AuIn2 [No. 140] by r2SCAN+SOC -> energy of formation -0.19 eV/atom; vs experimental value: AuIn2 (Fm-3m): formation enthalpy -18 kcal/mol, or -0.26 eV/atom (298.15 K)
InMgPdSn [No. 156] by SOGGA -> energy of formation -0.34 eV/atom
Ag2GeSe2Te2Zn [No. 5] by LDA -> energy of formation -0.16 eV/atom
CdPbSe4Sn2 [No. 47] by r2SCAN -> energy of formation -0.53 eV/atom
BaClPtSr [No. 11] by optB88-vdW (remark: doubtful: it includes the strain energy of another functional's geometry) -> energy of formation -1.55 eV/atom
F6FeGe [No. 148] by PBEsol -> energy of formation -2.23 eV/atom
N2TiW [No. 59] by PET-OMat-S (machine-learned potential) -> energy of formation -0.98 eV/atom
Na2Li4PSb [Pmm2] by PET-MAD-S 1.6 (machine-learned potential) -> energy of formation -0.65 eV/atom